First-principles data

## Sc (P63/mmc), cleavage on the (10-10) plane
r2SCAN results
remark: this method missed its lab check; a lower, probably false magnetic state was set aside; leaves out plastic flow and lattice trapping
Griffith K_Ic for the least tough crack-front direction: 0.447 MPa m^0.5
highest mode-I Griffith critical stress intensity KG among all crack-front directions: 0.452 MPa m^0.5

## AlAs (F-43m), brittle cleavage parallel to the (111) crystallographic plane
r2SCAN results
remark: this method missed its lab check; may depend on the slab's thickness; leaves out plastic flow and lattice trapping
Griffith K_Ic for the least tough crack-front direction: 0.50 MPa m^0.5
highest mode-I Griffith critical stress intensity KG among all crack-front directions: 0.51 MPa m^0.5